First-principles data

When RuO4 adsorbed on a full inhibitor layer of acetic acid (bound by AcOH + OH* → C2H3O2* + H2O; 3.4 per nm²), less one molecule per cell, on amorphous SiO2 with 4.1 OH per nm² (1.45 nm² cell) is calculated with rev-vdW-DF2//r2SCAN+rVV10 (remark: not checked against measurements; one patch of a glass that a learned potential made; the slab has a lower form), the energy of molecular adsorption, with negative values meaning bound is -0.37 eV.